Calculations on Mn2AlN3 (P3m1, no. 156) with r²SCAN+rVV10 yield a ΔHf of -0.84 eV per atom.
With DFT-r2SCAN, we obtain for LaMg2Ru (Cmcm, no. 63) a ΔHf of -0.19 eV per atom.